Calculated properties

With r²SCAN+rVV10, we obtain for a top Sc atom (originally bonded to 5 F) carrying 1 PEt3 on ScF3(100) at its fivefold site (cell area 1.62 nm²) (remark: includes a rearrangement of the surface) an atomic charge of Sc from Bader analysis of 2.22 e, a total ligand charge by Bader partitioning of 0.18 e, a distance the Sc atom is displaced outwards of 0.19 Å, a shortest scandium–surface bond length of 2.01 Å and a number of remaining Sc–surface bonds of 5.
Calculations on WO(CH3)F3 + Al(CH3)3 → WO(CH3)2F2 + Al(CH3)2F (gas-phase ligand exchange) with r²SCAN-D4//ωB97X-D3(BJ) (ωB97X-V for some structures) (remark: not checked against measurements; the saddle lies below the separated products) yield an activation enthalpy ΔH‡ at 298 K for the singlet pathway from isolated reactants of -55.2 kJ mol⁻¹.
With optB88-vdW//rev-vdW-DF2, we obtain for CH3CH2OH(ads) → CH3CHOH(ads) + H(ads) on MeCp-covered Rh(111) (1.9 MeCp/nm²) (A = 1.57 nm²) (remark: the same calculation in rev-vdW-DF2 missed its lab check on clean surfaces' barriers) an E_TS − E_IS, with the adsorbed reactant as initial state of 0.76 eV and an E_TS − E(separately adsorbed products) of 0.76 eV.
With PBEsol on HSE06 geometries, we obtain for Cl on C's site next to vanadium (V, which isn't a vacancy) on Si's site in 4H-SiC (P63mc) (4H polytype, charge 0, spin 1, on the quasi-cubic site of C and the quasi-cubic site of Si, about Cs symmetry, nucleus: C with 3 Si at 1.84 Å and 1 V at 1.98 Å, 1.98 Å from the atom with the most spin, mean of 3 alike) a carbon-13 contact hyperfine coupling of -8.72 MHz, a ¹³C anisotropic hyperfine parameter b (A∥ = a + 2b) of 1.69 MHz and a Voronoi spin population of the atom of 0.017 electrons.
Calculations on an O atom (bonded to 3 Ga; 2.77 Å from the defect) at an O vacancy (charge 0; the missing O was bonded to 3 Ga; nearest metals Ga at 1.4 Å, Ga at 1.7 Å, Ga at 2.1 Å, Ga at 3.1 Å and Ga at 3.6 Å) in amorphous ternary oxide containing indium and gallium in a mole ratio of 1 to 5 with r²SCAN (remark: not checked against measurements; a learned potential made the glass; with the core hole its sign may differ) yield an initial-state chemical shift of the O 1s binding energy from its mean in the defect-free film of 0.25 eV and an O 1s binding energy shift without final-state effects, relative to the same atom in the absence of the defect of 0.03 eV.
Calculations on an In atom (neighbours O at 2.10, 2.13, 2.16, 2.21, 2.23 and 2.36 Å; nearest metal Ga at 3.03 Å; 4.51 Å from the defect) at an O vacancy with one H 3.0 Å away (charge 0; as H on metal; the missing O was bonded to 2 Ga and 1 Zn; the metals nearest to the vacant site are Zn at 2.1 Å, In at 2.1 Å, In at 2.5 Å, Ga at 3.2 Å and Ga at 3.6 Å) in amorphous In-Ga-Zn-O (In:Ga:Zn = 2:3:1) with HSE06 on r²SCAN geometries (remark: a learned potential made the glass; this form is never the stable one in HSE06) yield a s-like net spin within the atom's PAW radius of 0.003 electrons, a p-projected spin density integrated over the atomic PAW sphere of 0.001 electrons and a n_d↑ − n_d↓ in the atom's PAW sphere of 0.000 electrons.
With PBEsol on r²SCAN geometries, we obtain for a substitutional Os impurity at the Ta site (Os(Ta)) in TaN (tantalum nitride) (P-6m2, no. 187) (remark: not checked against measurements) a dissolution energy of Os with elemental bulk Os and Ta as reference states of 4.75 eV.
Calculations on a substitutional Rh impurity at the In site (Rh(In)) in bixbyite indium oxide (Ia-3, no. 206) (In site, CN = 6 (O), d_avg = 2.18 Å, M = 2 μB (q = +2), 1 μB (q = +1)) with HISS (remark: the carrier changes its orbital on the way; such barriers missed their lab check, and real ones can be far lower) yield a Marcus barrier for electron capture in charge state +2 of 1.14 eV.
Calculations on S on O's site next to a vacancy of O in α-quartz SiO2 (P3221) (charge +1, spin 1/2, about C1 symmetry, nucleus: S with 2 Si at 2.10 Å, part of the defect, 2.1 Å from the atom with the most spin) with HSE06 (remark: this charge is never the stable one; the isotropic part lacks core polarization) yield an isotropic component of the sulfur-33 hyperfine interaction of 62.3 MHz and a ³³S anisotropic hf interaction constant b (A_parallel = a_iso + 2b) of 10.8 MHz.
With G0W0@ωB97X-D3(BJ)//ωB97X-D3(BJ), we obtain for gaseous In(Me-amd) (name: (N,N'-dimethylacetamidinato)indium) (remark: not checked against measurements) an electron binding energy of occupied level 2, numbered downward from the highest with degenerate levels taken together of 7.7 eV, an electron binding energy of occupied level 3, numbered downward from the highest with degenerate levels taken together of 10.2 eV, an electron binding energy of occupied level 4, numbered downward from the highest with degenerate levels taken together of 11.3 eV, an electron binding energy of occupied level 5, numbered downward from the highest with degenerate levels taken together of 11.5 eV, an electron binding energy of occupied level 6, numbered downward from the highest with degenerate levels taken together of 13.4 eV and an electron binding energy of occupied level 7, numbered downward from the highest with degenerate levels taken together of 13.8 eV.
Calculations on an O atom (bonded to 4 In; 3.23 Å from the defect) at an O vacancy holding two H (charge +2; as one H on metal and a hydroxyl; the missing O was bonded to 1 Ga and 2 Zn; nearest metals Ga at 1.9 Å, Zn at 2.0 Å, Zn at 2.5 Å, Ga at 3.3 Å and Zn at 3.4 Å) in amorphous In-Ga-Zn-O (In:Ga:Zn = 1:1:2) with LAK on r²SCAN geometries (remark: such values missed their lab check; a learned potential made the glass) yield a ¹⁷O NMR quadrupolar coupling parameter C_Q of -3.45 MHz.
Calculations on a pair made of a substitutional N impurity at the O site and a vacancy on the O sublattice (N(O)–V(O)) in theta-alumina (charge 0, spin 1/2, on the O site with 3 Al at a mean 1.83 Å and the O site with 4 Al at a mean 1.93 Å, about Cs symmetry, nucleus: Al with 4 O at 1.87 to 1.95 Å and 1 N at 1.89 Å, 3.43 Å from the atom with the most spin, mean of 2 alike) with DD-PBE0 on HSE06 geometries (remark: this charge is never the stable one; the isotropic part lacks core polarization) yield a ²⁷Al isotropic hyperfine coupling constant of 3.16 MHz and a ²⁷Al anisotropic hyperfine constant b (A∥ = a + 2b) of 3.80 MHz.
Calculations on a shorted BaTiO3-based FeCAP (P4mm phase, (001) orientation) with Pt(001) electrodes (N = 17 cation planes, BaO-terminated, fcc Pt with the film's in-plane lattice constant, sharp-interface single-domain model, Sr on all terminal cation sites of the top interface, P oriented from the bottom interface toward the top) with HSE06 band edges on the r²SCAN+rVV10 line-up (remark: this method missed its lab check) yield an electron barrier Φ_e at the interface with negative bound polarization charge of 1.07 eV, an electron Schottky barrier height with polarization pointing toward the interface of 0.96 eV, a hole barrier Φ_h at the interface with negative bound polarization charge of 2.26 eV and a p-type Schottky barrier with polarisation pointing towards the interface of 2.37 eV.
With r²SCAN+rVV10, we obtain for an F atom (bonded to W; F-W 1.83 Å) of intact adsorbed WF6 on AlN(0001) surface with three F atoms per four surface Al atoms (1.00 nm⁻² coverage) (remark: the slab has an unscreened polarization field; a bond of the surface opens) a height above the topmost non-hydrogen atom of the adsorbate-free surface of 3.3 Å.
With r²SCAN + transition-state theory with a kT/h prefactor, we obtain for •Si≡(Ge,O,Si) dangling bond near the interface of the HfO2/SiO2/Si0.5Ge0.5(001) stack with the Si0.5Ge0.5 strained to Si (0.7 Å into the Si0.5Ge0.5 from interface 1, the upper (001) face of Si0.5Ge0.5 against SiO2, total charge 0, reaction: Si• + NH3 → Si-NH2 + H) (remark: one path at one site in one model; the released atom ends up bonded, not free; not checked against measurements) a decadic logarithm of the forward rate constant in 1/s, corrected for zero-point energy, at 125 °C of -19.3, a decadic logarithm of the forward rate constant in 1/s, corrected for zero-point energy, at 400 °C of -5.9, a log10 of the backward rate constant in s⁻¹, including ZPE correction, at 125 °C of -4.8 and a log10 of the backward rate constant in s⁻¹, including ZPE correction, at 400 °C of 2.7.
Calculations on a substitutional Pb impurity at the Sb site (Pb(Sb)) in BiSbTe3 (P2/m, no. 10) (chemically ordered alloy) with r²SCAN+rVV10 yield a net atomic charge of Pb from Bader analysis, defect charge state -1 of 0.67 e.
With HSE06, we obtain for the Zn interstitial (Zn(i)) in anatase titanium dioxide (I4_1/amd, no. 141) (at the global minimum of its migration energy profile) (remark: not checked against measurements) a lowest principal elastic dipole moment at charge +2 and E_F = E_v (positive sign: defect expands the lattice) of 7.3 eV, a median eigenvalue of P_ij for q = +2 and E_F = E_v (positive = lattice expansion) of 11.1 eV and a maximum principal elastic dipole, charge +2, E_F − E_VBM = 0 (positive for expansion) of 17.6 eV.
With PBEsol + defect scattering theory, we obtain for Mg on Si's site near Si on Co's site in CoSi2 (cobalt disilicide) (Fm-3m, no. 225) (remark: not checked against measurements) a Δρ_0/c in the dilute limit of 9.32 μΩ cm per at.%.
With PBE0-D3(BJ)//ωB97X-D3(BJ) (ωB97X-V for some structures), we obtain for the product complex of the gas-phase silylation Mo(N(CH3)2)4 + Si2H6 → Mo(N(CH3)2)3(SiH3) + SiH3N(CH3)2 (singlet) (remark: not checked against measurements) a H(298 K) − ΣH(free reactants, 298 K) of 8.5 kJ mol⁻¹.
With PBE0-D3(BJ)//ωB97X-D3(BJ) (ωB97X-V for some structures), we obtain for the gas-phase reaction Ru(cymene) + C6H5OH → RuH(OC6H5)(cymene) (second reactant: a molecular model of a phenolic hydroxyl; surface modeled: an oxidised carbon mask, or a resist; cymene: p-cymene) (remark: not checked against measurements; another of the model's groups binds in the highest saddle, which may lie too low) an enthalpy barrier at 298 K with respect to the free reactants on the triplet potential energy surface of -10.1 kJ mol⁻¹.
Calculations on interstitial O in amorphous In-Ga-Zn oxide (In:Ga:Zn = 3:1:2) with HSE06 (remark: a learned potential made the glass; not checked against measurements, and a related check on crystals missed) yield a standard deviation over sites of the (0/-2) transition level above the valence band maximum of 0.14 eV.
Calculations on the reaction Zr(MeCp)* → Zr(cyclo[C(CH2)CHCHCHCH])* + H* on Al-terminated D023-ZrAl3(110) with r²SCAN+rVV10//rev-vdW-DF2 (remark: this method puts whole depositions too far uphill) yield a reaction energy for separately adsorbed reactants and products of 0.26 eV.
With LAK on r²SCAN geometries, we obtain for Mn-doped InP (F-43m, 6.1×10²⁰ cm⁻³, 3.12% of In sites substituted) (neutral dopant superlattice, lattice fixed at the undoped r2SCAN+rVV10 value, -43m site, without SOC) (remark: not checked against measurements) a mean energy of the majority-spin Mn d level in the valence band relative to the VBM of -0.19 eV, a bottom of the majority-spin Mn d level in the valence band (above the valence band edge) of -0.35 eV, an E_top of the majority-spin Mn d valence-band level, E − E_VBM of -0.01 eV, an occupancy of the spin-majority Mn-derived d level in the VB of 93 % and a share on Mn of the majority-spin Mn d level in the valence band of 29 %.
With PBEsol on HSE06 geometries, we obtain for a pair made of a substitutional B impurity at the Mg site and a substitutional Ti impurity at the Mg site (B(Mg)–Ti(Mg)) in MgO (magnesium oxide) (Fm-3m, no. 225) (charge -1, spin 1, about Cs symmetry, nucleus: Ti with 6 O at 2.08 to 2.28 Å and 1 B at 2.17 Å, part of the defect and with the most spin) a Voronoi spin population of the atom of 1.127 electrons.
With HSE06, we obtain for a pair made of a vacancy on the Hf sublattice and the H interstitial (V(Hf)–H(i)) in m-hafnium oxide (net magnetization 1 μB (q = 0), 0 μB (q = -1)) (remark: the host also self-traps holes; such barriers missed their lab check, and real ones can be far lower) a hole capture barrier from Marcus theory (initial charge state -1) of 0.01 eV.
With r²SCAN, we obtain for H interstitial in amorphous In-Sn-Zn-O (In:Sn:Zn = 4:1:1) (mean value over the sites) (remark: a learned potential made the glass; not checked against measurements; some of its traps are shallow in r2SCAN, and may ionise in a larger cell) an energy change from the hydride to a hydroxyl with two neighboring trapped electrons at charge -1 of -0.52 eV.
Calculations on Be-doped monoclinic HfO2 (P21/c) with Be on 3.12% of cation sites and charge-compensating vacancies on 1.56% of O sites (epitaxially strained to the (001) plane of the polar phase at -2% biaxial strain, in its own lowest-energy orientation, single Hf31BeO63 SQS) with HSE06 on r²SCAN+rVV10 geometries (remark: not checked against measurements) yield an energy above the polar Pca2_1 film of -70.6 meV per formula unit.
With HSE06-D3//r²SCAN+rVV10, we obtain for EtCOOH adsorbed on bare monoclinic ZrO2(-111) (not dissociated, surface concentration 0.75E14 cm-2) (remark: at best metastable, as a reacted form is lower in r2SCAN+rVV10; a bond of the surface opens) a binding energy to the surface (negative if bound) of -2.02 eV.
Calculations on the gas-phase dissociative ionization e⁻ + CoH(cod) → CoH⁺ + cod + 2 e⁻ (cod: 1,5-cyclooctadiene) with PBE0-D3(BJ)//ωB97X-D3(BJ) (remark: not checked against measurements; a ground state's spin is unsure) yield a thermodynamic threshold energy at 0 K of 9.64 eV.
With r²SCAN+rVV10, we obtain for the band of the umbrella of CH3 bonded to N (mixed with the antisymmetric deformation of CH3 bonded to Si; 2 modes per cell) at the reacting site after the step SiMe3(NMe2) → SiMe3* + NMe2* on clean (100) surface of copper (simulation cell of 1.0 nm²) (remark: such values missed their lab check in r2SCAN+rVV10; the product may have lower forms) a harmonic band position averaged over modes with intensities as weights of 1418 cm-1 and a harmonic wavenumber with deuterium substituted for hydrogen of 1072 cm-1.
Calculations on gaseous SnClBr (name: bromochlorotin) with binary-encounter-Bethe (BEB) theory on G0W0 levels//ωB97X-D3(BJ) (remark: this method missed its lab check) yield a peak electron-impact total ionization cross section (TICS) of 12.3 Å².
Calculations on an O atom (bonded to 2 In and 1 Ga; 3.68 Å from the defect) at an O vacancy with one H 3.6 Å away (charge -1; as H on metal; the missing O was bonded to 3 In; the metals nearest to the vacant site are Ga at 1.7 Å, In at 1.7 Å, In at 2.3 Å, In at 3.1 Å and In at 3.1 Å) in amorphous In-Ga-Zn oxide (In:Ga:Zn = 3:1:1) with r²SCAN (remark: such values missed their lab check; a learned potential made the glass; it may ionize in a larger cell; metals trap two of the electrons, and in HSE06 such forms are almost never as stable as charge +1) yield a ¹⁷O NMR quadrupolar coupling parameter C_Q of 4.92 MHz and an EFG tensor asymmetry of 0.51.